clean Ru(0001), ordered monolayer of the carboxylic acid C7HF5O2 (R-COOH → RCOO* + ½ H2, R = pentafluorophenyl), packing density 3.97 molecules/nm², 2 per supercell / r2SCAN+rVV10 on rev-vdW-DF2 geometries (remark: this kind of calculation missed its lab check; such changes were mostly too negative) / WF shift vs. uncoated substrate -0.06 eV
interstitial Zr inside the layer in free-standing monolayer ZrNCl (β) / r2SCAN+rVV10 (remark: a further charge may be stable) / ground-state charge for electron chemical potential at midgap 2 e
a-InGaO (In:Ga = 3:1), In atom (bonded to 5 O and 1 H; to 6 O without the defect; 2.12 Å from the defect) at an O vacancy holding one H (charge +1; as H on metal; the missing O was bonded to 4 In; nearest metals In at 2.2 Å, In at 2.3 Å, In at 2.3 Å, In at 2.4 Å and In at 3.6 Å) / DFT (r2SCAN) (remark: not checked against measurements; a learned potential made the glass; without the cell's charged background, about 0.2 eV higher per unit of positive charge; with the core hole its sign may differ) / initial-state In 1s core-level binding energy shift relative to the In average in the defect-free film 0.66 eV / In 1s binding energy shift in the initial-state approximation, relative to the same atom without the defect 0.27 eV
amorphous multicomponent oxide with In, Ga and Zn cations in a mole ratio of 3:1:1, O atom (bonded to 3 In; to 3 In and 1 Ga without the defect; 2.77 Å from the defect) at an O vacancy holding one H (charge +1; as H on metal; the missing O was bonded to 4 In; nearest metals In at 2.1 Å, In at 2.2 Å, In at 2.6 Å, In at 2.6 Å and In at 3.7 Å) / HSE06 on r2SCAN geometries (remark: such values missed their lab check; a learned potential made the glass) / ¹⁷O C_Q 4.63 MHz